Crystal  Symmetry  Case  Method  Remark  Principal ¹¹⁵In hyperfine coupling constant of smallest magnitude [MHz]  Indium-115 hyperfine tensor eigenvalue with the second-largest absolute value [MHz]  A(¹¹⁵In) principal value (largest in magnitude) [MHz]
ZnGaInO₄  P2/m  indium monovacancy, Ga and Zn ordered in rows, charge 0, spin 1/2, on the In site with 6 O at a mean 2.19 Å, about C1 symmetry, nucleus: In with 6 O at 2.08 to 2.39 Å, 3.13 Å from the atom with the most spin  HSE06 hybrid DFT  the state is in doubt; the isotropic part lacks core polarization  -20.6  -21.1  -21.7